## gaseous W(CO)5, name: pentacarbonyltungsten
G0W0@ωB97X-D3(BJ)//ωB97X-D3(BJ) results
remark: not checked against measurements
IE of occupied level 7, numbered from the top with degenerate levels merged: 16.0 eV
IE of occupied level 8, numbered from the top with degenerate levels merged: 16.6 eV
IE of occupied level 9, numbered from the top with degenerate levels merged: 18.2 eV
IE of occupied level 10, numbered from the top with degenerate levels merged: 18.9 eV
IE of occupied level 11, numbered from the top with degenerate levels merged: 19.4 eV
IE of occupied level 12, numbered from the top with degenerate levels merged: 33.7 eV